We ran DFT-HSE06 on a neutral O vacancy defect (next to 1 Ni and 1 Sb) in Ba3NiSb2O9 (P-3m1) (30-atom supercell) and found that its calculated largest energy gap near the Fermi level is 0.761 eV, its calculated occupied-unoccupied gap is 0.761 eV, its total magnetization of the cell is 4 μB and its max. atomic spin moment ms is 1.754 μB.

We ran DFT-HSE06 on ordered LaZnAl0.5In0.5 (Cm) and found that its bulk modulus B0 is 56 GPa.

We ran HSE12s on SrMg2In9 (P4/mmm) and found that its DOS within ~0.4 eV of EF is 0.402 states/eV per atom.

We ran DFT-r2SCAN on a Sb-for-Te substitution in Ba6S5Te (C2/m) (1 of 4 replaced) and found that its total magnetization of the cell is 1 μB and its max. atomic spin moment ms is 0.595 μB.